Relaxed structures from a DFT study of the etch step (*Si)3SiI + HI(g) → (*Si)2SiI2 + *SiH (HI breaking the Si-Si back bond) on Si(111), with one H on each top Si atom

They can include metastable forms, forms that only their symmetry keeps from distorting, and reference structures, such as a clean host or a free molecule. Many lattices were held, and may come from another functional. Learned potentials proposed many of the starting structures, and made any amorphous part.

A slab (18 H, 2 I and 54 Si atoms), relaxed in r2SCAN+rVV10 with the first 27 atoms held:
74
Lattice="11.531 0 0 -5.7655 9.9861 0 0 0 27.5" pbc="T T F"
H 1.922 1.11 6
H 5.765 1.11 6
H 9.609 1.11 6
H 0 4.438 6
H 3.844 4.438 6
H 7.687 4.438 6
H -1.922 7.767 6
H 1.922 7.767 6
H 5.766 7.767 6
Si 1.922 1.11 7.496
Si 5.765 1.11 7.496
Si 9.609 1.11 7.496
Si 0 4.438 7.496
Si 3.844 4.438 7.496
Si 7.687 4.438 7.496
Si -1.922 7.767 7.496
Si 1.922 7.767 7.496
Si 5.766 7.767 7.496
Si 0 0 8.28
Si 3.844 0 8.28
Si 7.687 0 8.28
Si -1.922 3.329 8.28
Si 1.922 3.329 8.28
Si 5.766 3.329 8.28
Si -3.844 6.657 8.28
Si 0 6.657 8.28
Si 3.844 6.657 8.28
Si 0.001 0.001 10.628
Si -1.92 3.329 10.629
Si 1.922 3.328 10.628
Si 5.768 3.328 10.628
Si -3.839 6.659 10.627
Si -0.002 6.659 10.627
Si 3.845 6.659 10.628
Si -1.921 9.983 10.627
Si 1.921 9.985 10.626
Si 0.002 2.219 11.417
Si 3.845 2.217 11.408
Si 7.69 2.216 11.411
Si -1.921 5.547 11.417
Si 1.922 5.549 11.408
Si 5.77 5.549 11.407
Si -3.843 8.877 11.416
Si 0.001 8.877 11.415
Si 3.844 8.878 11.411
Si 0.002 2.219 13.769
Si 3.846 2.2 13.761
Si 7.689 2.215 13.759
Si -1.922 5.548 13.768
Si 1.909 5.557 13.761
Si 5.785 5.558 13.759
Si -3.841 8.875 13.767
Si 0 8.874 13.764
Si 3.844 8.878 13.76
Si 1.92 1.106 14.535
Si 5.774 1.105 14.532
Si 9.611 1.108 14.526
Si -0.002 4.436 14.536
Si 3.849 4.439 14.456
Si 7.693 4.428 14.529
Si -1.92 7.766 14.533
Si 1.926 7.773 14.532
Si 5.763 7.774 14.53
H 1.928 1.099 16.029
H 5.772 1.102 16.026
H 9.606 1.105 16.021
H -0.004 4.446 16.029
H 7.694 4.414 16.021
H -1.914 7.77 16.026
H 1.922 7.773 16.025
H 5.753 7.78 16.022
I 3.851 4.444 16.954
H 6.154 5.735 17.864
I 7.404 6.431 18.638

A slab (18 H, 2 I and 54 Si atoms), relaxed in r2SCAN+rVV10 with the first 27 atoms held:
74
Lattice="11.531 0 0 -5.7655 9.9861 0 0 0 27.5" pbc="T T F"
H 1.922 1.11 6
H 5.765 1.11 6
H 9.609 1.11 6
H 0 4.438 6
H 3.844 4.438 6
H 7.687 4.438 6
H -1.922 7.767 6
H 1.922 7.767 6
H 5.766 7.767 6
Si 1.922 1.11 7.496
Si 5.765 1.11 7.496
Si 9.609 1.11 7.496
Si 0 4.438 7.496
Si 3.844 4.438 7.496
Si 7.687 4.438 7.496
Si -1.922 7.767 7.496
Si 1.922 7.767 7.496
Si 5.766 7.767 7.496
Si 0 0 8.28
Si 3.844 0 8.28
Si 7.687 0 8.28
Si -1.922 3.329 8.28
Si 1.922 3.329 8.28
Si 5.766 3.329 8.28
Si -3.844 6.657 8.28
Si 0 6.657 8.28
Si 3.844 6.657 8.28
Si -0.001 0.002 10.622
Si -1.921 3.327 10.623
Si 1.915 3.325 10.628
Si 5.768 3.356 10.646
Si 3.868 6.645 10.646
Si 7.656 6.64 10.64
Si -0.004 6.662 10.62
Si -1.918 9.981 10.62
Si 1.913 9.981 10.609
Si -0.002 2.217 11.42
Si 3.848 2.221 11.391
Si 7.683 2.21 11.376
Si 1.925 5.549 11.392
Si -1.929 5.553 11.383
Si -3.842 8.869 11.381
Si 0.002 8.877 11.416
Si 3.835 8.876 11.375
Si 5.757 5.543 11.581
Si 3.856 2.133 13.737
Si 7.7 2.213 13.703
Si -1.901 5.57 13.713
Si 1.855 5.601 13.738
Si -3.815 8.883 13.711
Si 3.846 8.886 13.702
Si 0.004 2.22 13.771
Si 0.003 8.878 13.767
Si 6.068 5.719 14.055
Si 1.918 1.077 14.514
Si 5.807 1.11 14.538
Si 9.603 1.102 14.499
Si -0.028 4.45 14.514
Si -1.919 7.769 14.534
Si 1.944 7.801 14.539
Si 7.864 4.353 14.626
Si 5.782 7.956 14.623
Si 3.441 4.205 14.684
H 4.834 4.999 14.784
H 1.95 1.021 16.002
H 5.801 1.127 16.03
H 9.576 1.086 15.992
H 8.193 4.088 16.042
H -0.062 4.505 16.002
H -1.928 7.764 16.024
H 1.958 7.787 16.031
H 5.72 8.372 16.04
I 3.122 4.023 17.074
I 6.47 5.949 17.376

A slab (18 H, 2 I and 54 Si atoms), relaxed in r2SCAN+rVV10 with the first 27 atoms held:
74
Lattice="11.531 0 0 -5.7655 9.9861 0 0 0 27.5" pbc="T T F"
H 1.922 1.11 6
H 5.765 1.11 6
H 9.609 1.11 6
H 0 4.438 6
H 3.844 4.438 6
H 7.687 4.438 6
H -1.922 7.767 6
H 1.922 7.767 6
H 5.766 7.767 6
Si 1.922 1.11 7.496
Si 5.765 1.11 7.496
Si 9.609 1.11 7.496
Si 0 4.438 7.496
Si 3.844 4.438 7.496
Si 7.687 4.438 7.496
Si -1.922 7.767 7.496
Si 1.922 7.767 7.496
Si 5.766 7.767 7.496
Si 0 0 8.28
Si 3.844 0 8.28
Si 7.687 0 8.28
Si -1.922 3.329 8.28
Si 1.922 3.329 8.28
Si 5.766 3.329 8.28
Si -3.844 6.657 8.28
Si 0 6.657 8.28
Si 3.844 6.657 8.28
Si 0.002 0 10.627
Si -1.921 3.329 10.629
Si 1.921 3.327 10.628
Si 5.768 3.327 10.628
Si -3.839 6.659 10.627
Si -0.002 6.658 10.628
Si 3.845 6.658 10.628
Si -1.922 9.983 10.627
Si 1.922 9.985 10.626
Si 0 2.218 11.416
Si 3.845 2.217 11.409
Si 7.689 2.216 11.413
Si -1.921 5.546 11.418
Si 1.923 5.547 11.41
Si 5.77 5.548 11.407
Si -3.843 8.876 11.416
Si 0.002 8.877 11.413
Si 3.845 8.877 11.411
Si 0.001 2.218 13.768
Si 3.846 2.199 13.762
Si 7.689 2.215 13.761
Si -1.921 5.547 13.769
Si 1.911 5.553 13.765
Si 5.786 5.556 13.759
Si -3.841 8.875 13.768
Si 0 8.874 13.761
Si 3.844 8.876 13.759
Si 1.919 1.106 14.536
Si 5.773 1.103 14.532
Si 9.61 1.107 14.526
Si -0.002 4.433 14.536
Si 3.852 4.437 14.461
Si 7.694 4.428 14.53
Si -1.918 7.766 14.531
Si 1.925 7.771 14.531
Si 5.763 7.773 14.53
H 1.925 1.101 16.03
H 5.771 1.099 16.025
H 9.607 1.104 16.021
H -0.004 4.439 16.03
H 7.696 4.417 16.023
H -1.91 7.772 16.024
H 1.921 7.774 16.025
H 5.756 7.78 16.023
I 3.873 4.447 16.957
H 6.231 5.785 17.906
I 7.481 6.489 18.669

A slab (18 H, 2 I and 54 Si atoms), relaxed in r2SCAN+rVV10 with the first 27 atoms held:
74
Lattice="11.531 0 0 -5.7655 9.9861 0 0 0 27.5" pbc="T T F"
H 1.922 1.11 6
H 5.765 1.11 6
H 9.609 1.11 6
H 0 4.438 6
H 3.844 4.438 6
H 7.687 4.438 6
H -1.922 7.767 6
H 1.922 7.767 6
H 5.766 7.767 6
Si 1.922 1.11 7.496
Si 5.765 1.11 7.496
Si 9.609 1.11 7.496
Si 0 4.438 7.496
Si 3.844 4.438 7.496
Si 7.687 4.438 7.496
Si -1.922 7.767 7.496
Si 1.922 7.767 7.496
Si 5.766 7.767 7.496
Si 0 0 8.28
Si 3.844 0 8.28
Si 7.687 0 8.28
Si -1.922 3.329 8.28
Si 1.922 3.329 8.28
Si 5.766 3.329 8.28
Si -3.844 6.657 8.28
Si 0 6.657 8.28
Si 3.844 6.657 8.28
Si 0 -0.001 10.628
Si 7.688 0 10.628
Si -1.92 3.326 10.627
Si 1.921 3.328 10.628
Si 5.768 3.327 10.628
Si -3.841 6.658 10.626
Si -0.001 6.659 10.627
Si 3.844 6.658 10.628
Si -1.922 9.984 10.627
Si 0.001 2.218 11.416
Si 3.845 2.217 11.409
Si 7.69 2.219 11.415
Si -1.92 5.545 11.408
Si 1.922 5.547 11.41
Si 5.768 5.548 11.407
Si -3.843 8.877 11.415
Si 0.001 8.877 11.413
Si 3.844 8.876 11.417
Si 0.002 2.216 13.767
Si 3.847 2.204 13.76
Si 7.691 2.218 13.765
Si -1.919 5.538 13.756
Si 1.914 5.554 13.763
Si 5.781 5.553 13.758
Si -3.846 8.879 13.768
Si 0.005 8.88 13.764
Si 3.843 8.876 13.769
Si 1.922 1.11 14.538
Si 5.773 1.111 14.534
Si 9.612 1.108 14.53
Si 0.001 4.433 14.532
Si 3.849 4.436 14.473
Si 7.693 4.434 14.53
Si -1.919 7.76 14.503
Si 1.923 7.769 14.538
Si 5.765 7.767 14.534
H 1.927 1.108 16.031
H 5.779 1.109 16.026
H 9.611 1.109 16.025
H -0.011 4.443 16.026
H 7.7 4.444 16.024
H -1.913 7.734 16.002
H 1.909 7.772 16.033
H 5.77 7.764 16.028
I 3.861 4.433 16.952
H -1.624 9.07 17.423
I 4.142 0.035 18.732

A slab (18 H, 2 I and 54 Si atoms), relaxed in r2SCAN+rVV10 with the first 27 atoms held:
74
Lattice="11.531 0 0 -5.7655 9.9861 0 0 0 27.5" pbc="T T F"
H 1.922 1.11 6
H 5.765 1.11 6
H 9.609 1.11 6
H 0 4.438 6
H 3.844 4.438 6
H 7.687 4.438 6
H -1.922 7.767 6
H 1.922 7.767 6
H 5.766 7.767 6
Si 1.922 1.11 7.496
Si 5.765 1.11 7.496
Si 9.609 1.11 7.496
Si 0 4.438 7.496
Si 3.844 4.438 7.496
Si 7.687 4.438 7.496
Si -1.922 7.767 7.496
Si 1.922 7.767 7.496
Si 5.766 7.767 7.496
Si 0 0 8.28
Si 3.844 0 8.28
Si 7.687 0 8.28
Si -1.922 3.329 8.28
Si 1.922 3.329 8.28
Si 5.766 3.329 8.28
Si -3.844 6.657 8.28
Si 0 6.657 8.28
Si 3.844 6.657 8.28
Si 0.002 0 10.627
Si 7.688 -0.001 10.627
Si -1.921 3.328 10.629
Si 1.921 3.327 10.629
Si 5.768 3.327 10.628
Si -3.838 6.659 10.626
Si -0.002 6.658 10.628
Si 3.844 6.658 10.628
Si -1.921 9.984 10.627
Si 0 2.218 11.417
Si 3.845 2.218 11.409
Si 7.689 2.217 11.415
Si -1.92 5.546 11.417
Si 1.922 5.547 11.41
Si 5.77 5.549 11.405
Si -3.842 8.876 11.415
Si 0.002 8.877 11.414
Si 3.845 8.877 11.412
Si 0.002 2.217 13.769
Si 3.846 2.2 13.763
Si 7.689 2.215 13.764
Si -1.92 5.547 13.767
Si 1.91 5.553 13.764
Si 5.786 5.556 13.755
Si -3.84 8.874 13.766
Si 0 8.874 13.763
Si 3.844 8.875 13.76
Si 1.92 1.105 14.536
Si 5.773 1.103 14.533
Si 9.611 1.106 14.528
Si -0.002 4.433 14.536
Si 3.853 4.438 14.459
Si 7.694 4.43 14.53
Si -1.919 7.765 14.53
Si 1.925 7.77 14.531
Si 5.765 7.772 14.528
H 1.926 1.095 16.029
H 5.769 1.099 16.027
H 9.608 1.103 16.022
H -0.009 4.442 16.03
H 7.697 4.429 16.023
H -1.918 7.766 16.024
H 1.92 7.771 16.025
H 5.763 7.777 16.021
I 3.886 4.456 16.954
H 6.291 5.8 17.859
I 7.509 6.51 18.666

A slab (18 H, 2 I and 54 Si atoms), relaxed in r2SCAN+rVV10 with the first 27 atoms held:
74
Lattice="11.531 0 0 -5.7655 9.9861 0 0 0 27.5" pbc="T T F"
H 1.922 1.11 6
H 5.766 1.11 6
H 9.609 1.11 6
H 0 4.438 6
H 3.844 4.438 6
H 7.687 4.438 6
H -1.922 7.767 6
H 1.922 7.767 6
H 5.766 7.767 6
Si 1.922 1.11 7.496
Si 5.766 1.11 7.496
Si 9.609 1.11 7.496
Si 0 4.438 7.496
Si 3.844 4.438 7.496
Si 7.687 4.438 7.496
Si -1.922 7.767 7.496
Si 1.922 7.767 7.496
Si 5.766 7.767 7.496
Si 0 0 8.28
Si 3.844 0 8.28
Si 7.687 0 8.28
Si -1.922 3.329 8.28
Si 1.922 3.329 8.28
Si 5.766 3.329 8.28
Si -3.844 6.658 8.28
Si 0 6.658 8.28
Si 3.844 6.658 8.28
Si 3.829 0.044 10.644
Si 7.706 0.001 10.621
Si -1.913 3.312 10.621
Si 1.936 3.334 10.641
Si 3.846 6.643 10.641
Si 7.642 6.648 10.645
Si -0.029 6.674 10.566
Si -5.756 9.982 10.625
Si 5.775 3.323 10.658
Si -1.929 5.552 11.315
Si 1.872 5.577 11.342
Si -0.007 8.882 11.315
Si 0.018 2.212 11.413
Si 7.703 2.21 11.439
Si -3.839 8.874 11.422
Si 3.86 8.865 11.412
Si 3.86 2.264 11.531
Si 5.735 5.512 11.531
Si -1.853 5.556 13.616
Si 0.028 8.812 13.616
Si 1.839 5.595 13.668
Si 0.043 2.196 13.762
Si 7.736 2.191 13.798
Si -3.816 8.861 13.774
Si 3.885 8.851 13.762
Si 3.926 2.158 13.949
H 3.129 4.851 13.889
Si 5.858 5.506 13.95
Si 5.857 0.952 14.503
Si 9.663 1.078 14.536
Si -0.008 4.424 14.471
Si 7.868 4.438 14.503
Si -1.871 7.738 14.459
Si 1.931 7.78 14.471
Si 1.942 1.081 14.592
Si 5.801 7.763 14.592
Si 4.467 4.077 15.288
H 5.902 0.652 15.956
H 9.669 1.074 16.031
H -0.153 4.484 15.951
H 8.15 4.549 15.956
H -1.805 7.701 15.952
H 1.808 7.872 15.951
H 1.859 1.038 16.083
H 5.795 7.858 16.082
I 2.8 5.032 16.891
I 5.897 3.251 17.227
